HF on a Si(100)-(2×1) slab whose dimer atoms each carry one H, non-dissociative adsorption, θ = 0.85 nm⁻²
functional: r²SCAN+rVV10
closest nonbonded H···H contact between adsorbate and surface: 1.77 Å
largest adsorption-induced change in F-H bond length: 0.011 Å